Computed values

Si-I, gold at a substitutional site next to nitrogen at a substitutional site, charge +1, spin 1/2, about C1 symmetry, nucleus: Au with 3 Si at 2.42 to 2.44 Å, part of the defect, 2.42 Å from the atom with the most spin by r2SCAN on HSE06 geometries => net spin on the atom (in its Voronoi cell) 0.177 electrons